At the r2SCAN+rVV10 level, RbAuPuTe3 (Cmcm) shows an electric field gradient Vzz at Au of -5.16 ×10²¹ V/m² and an asymmetry parameter of the electric field gradient at Au of 0.26.
According to r2SCAN+rVV10 with HSE06 band edges, interstitial H in MgMoTeO6 (P21212) has an acceptor ionization energy (-/0) of 3.90 eV and a (-/0) charge transition level below the CBM of 0.29 eV.
According to r2SCAN + SOC, Fe5GeB2 (I4/mcm) has a magnetocrystalline anisotropy energy per unit volume of -0.87 MJ/m³ and a magnetocrystalline energy of -0.089 meV per magnetic atom.
At the r2SCAN+rVV10 level, K3AuSe13 (P2/c) shows an electric field gradient Vzz at Au of 15.7 ×10²¹ V/m², an asymmetry parameter of the electric field gradient at Au of 0.12, a modulus of the gold nuclear quadrupole coupling e²Qq/h of 208 MHz and a highest nuclear quadrupole resonance frequency of gold of 104 MHz.